First-principles data

PET-OMat-S (machine-learned potential) run on Ta8Pb [I4/mmm] (remark: without LO-TO splitting) finished: highest Γ-point phonon frequency = 166 cm⁻¹
PET-OMAD-S (machine-learned potential) run on BAl4AsSb4 [Imm2] (remark: without LO-TO splitting) finished: highest Γ-point phonon frequency = 537 cm⁻¹
PET-MAD-S 1.6 (machine-learned potential) run on Hg5S2Se2Te [C2/m] (remark: without LO-TO splitting) finished: highest Γ-point phonon frequency = 238 cm⁻¹
PBEsol run on LuCuO2 [R-3m] (remark: without LO-TO splitting) finished: highest Γ-point phonon frequency = 684 cm⁻¹
SevenNet-l3i5+D3(BJ) (machine-learned potential) run on Na3SbO4 [I-43m] (remark: without LO-TO splitting) finished: highest Γ-point phonon frequency = 688 cm⁻¹
GFN1-xTB (tight binding) run on WTiS4 [Cm] (remark: doubtful: it relaxed to a cell whose proportions differ from the given one's by over 8%; without LO-TO splitting) finished: highest Γ-point phonon frequency = 401 cm⁻¹
LDA run on MgZnSe2 [P-6m2], +1% uniaxial strain along [0001] (remark: without LO-TO splitting) finished: highest Γ-point phonon frequency = 332 cm⁻¹
PET-MAD-S 1.6 (machine-learned potential) run on Pb2OPo [P4/nmm] (remark: without LO-TO splitting) finished: highest Γ-point phonon frequency = 388 cm⁻¹
PET-OMat-S (machine-learned potential) run on Cr3Al2C2 [Cmmm] (remark: not the ground state; without LO-TO splitting) finished: highest Γ-point phonon frequency = 519 cm⁻¹
PET-MAD-S 1.6 (machine-learned potential) run on Pd8SbP2 [C2/m] (remark: without LO-TO splitting) finished: highest Γ-point phonon frequency = 334 cm⁻¹
PET-OMat-S (machine-learned potential) run on Zr2CoNiSi2 [R-3m] (remark: without LO-TO splitting) finished: highest Γ-point phonon frequency = 331 cm⁻¹
vdW-DF-cx run on Zr6CuBi2 [P-62m] (remark: without LO-TO splitting) finished: highest Γ-point phonon frequency = 218 cm⁻¹
MACE-MPA-0 (machine-learned potential) run on MoCoFe2 [P4/mmm] (remark: without LO-TO splitting) finished: highest Γ-point phonon frequency = 201 cm⁻¹
PBEsol run on In2Ga2PSb3 [P3m1] (remark: without LO-TO splitting) finished: highest Γ-point phonon frequency = 304 cm⁻¹
SevenNet-0 (machine-learned potential) run on TiNi3Ge2 [P63/mmc] (remark: without LO-TO splitting) finished: highest Γ-point phonon frequency = 235 cm⁻¹
PBEsol run on HfMnPd6 [P4/mmm] (remark: without LO-TO splitting) finished: highest Γ-point phonon frequency = 215 cm⁻¹